## Cu2Te (copper(I) telluride) (Cmcm, no. 63), neutral Cu vacancy defect (10-fold site), supercell of 36 atoms
r2SCAN+D3(BJ) results
average outward breathing displacement of the defect's nearest neighbours: 0.039 Å
maximum host-atom displacement Δr_max: 0.350 Å

## KGeCl3 (potassium germanium chloride) (P-1, no. 2), neutral Cl vacancy defect (2-fold site), supercell of 30 atoms
hybrid DFT (HSE06) results
average outward breathing displacement of the defect's nearest neighbours: -0.486 Å
maximum host-atom displacement Δr_max: 0.574 Å

## WMo2SnS8 (P3m1), neutral Mo vacancy (site 2 of 2), 36-atom cell
rVV10 results
average outward breathing displacement of the defect's nearest neighbours: 0.053 Å
maximum host-atom displacement Δr_max: 0.348 Å

## As2BiLa4Se (P2/m, no. 10), neutral As-on-Se antisite, supercell of 32 atoms
DFT (r2SCAN) results
average outward breathing displacement of the defect's nearest neighbours: -0.056 Å
maximum host-atom displacement Δr_max: 0.057 Å